Formula, Symmetry, Case, Functional, Remark, Result
rhombohedral AsFe2SbO6, R3m, -, DFT-PBE, not the ground state, maximum spin magnetic moment on a single atom 4.004 μB
trigonal Ti2YScO6, P3m1, -, SCAN, -, net magnetization 0.2 μB/atom
rhombohedral SrSnS3, R3m, 4.5 GPa, rev-vdW-DF2, -, V/N 22 Å³ per atom
tetragonal BaCdAsF, P4/nmm, -, DFT-PBEsol, doubtful, mean clamped-ion dielectric constant 8.546; long-wavelength refractive index n∞ averaged over polarisation directions 2.923